Calculated properties

Formula; Symmetry; System; Theory; Remark; WF [eV]
Pt; Fm-3m; (11 -1 1) surface, unreconstructed, vicinal to (100); RPBE on rescaled PBEsol geometries; not checked against measurements; 5.47